| crystal | symmetry | system | theory | cell volume per atom [Å³/atom] |
|---|---|---|---|---|
| Al3BN4 | P-43m, cubic | at 4.5 GPa | r2SCAN+D4 | 9.0 |
| ordered Al0.5In0.5F2 | C2/c, monoclinic | - | HSE03+SOC | 13.9 |